HSE06 predicts that w-AlN (under biaxial strain of +2% in the (0001) plane) has a theoretical direct gap E_g,dir of 4.954 eV. When unstrained AlN (2H, P63mc) is measured, the band gap is 6.2 eV (direct).
PBE gives GeHfO4 (I41md) (using the HfTiO4 cell parameters) a theoretical direct gap E_g,dir of 1.635 eV.
r²SCAN predicts that K2NiF4-type Ba2S4Zr (under biaxial strain of +1% in the (001) plane) has a theoretical direct gap E_g,dir of 1.084 eV.
PBE gives O6PbSn2Sr (P4/mmm) a theoretical direct gap E_g,dir of 2.381 eV.
PBEsol0 gives CuK5Sb2 (R-3m) (under biaxial strain of +2.4% in the (0001) plane) a theoretical direct gap E_g,dir of 2.121 eV.
HSE06 gives Ba2O6TiZr (Fm-3m) a theoretical direct gap E_g,dir of 3.820 eV.
LAK gives AuBr2Na (R-3m) a theoretical direct gap E_g,dir of 1.681 eV.
GW (G0W0@PBE) predicts that O4SiTi (Cmmm) (under biaxial strain of +1.5% in the (001) plane) has a theoretical direct gap E_g,dir of 2.767 eV.